DFT results

With DFT-PBEsol, we obtain for monoclinic SnGe₂O₆ [C2, No. 5] (P1 order with 33% unlike pairs) (remark: doubtful: it includes the strain energy of another functional's geometry) an energy relative to the C2 ordering with 67% unlike pairs of 7.625 meV per atom.
Calculations on monoclinic SeS₂ [C2, No. 5] (C2 order with 33% unlike pairs) with PET-OMAD-S+D3(BJ) (machine-learned potential) (remark: doubtful: it relaxed to a cell whose proportions differ from the given one's by over 8%) yield an energy relative to the C2 ordering with 67% unlike pairs of -11.70 meV per atom.
Calculations on triclinic ordered Ge₀.₅Si₀.₅SSe [P1, No. 1] (P1 order with 67% unlike pairs) with DFT-PBE (remark: doubtful: it includes the strain energy of another functional's geometry) yield an energy relative to the C2 ordering with 67% unlike pairs of -0.525 meV per atom.
With MS2, we obtain for triclinic CdAl₂Se₂Te₂ [P1, No. 1] (remark: doubtful: it includes the strain energy of another functional's geometry) an energy relative to the C2 ordering with 67% unlike pairs of 42.37 meV per atom.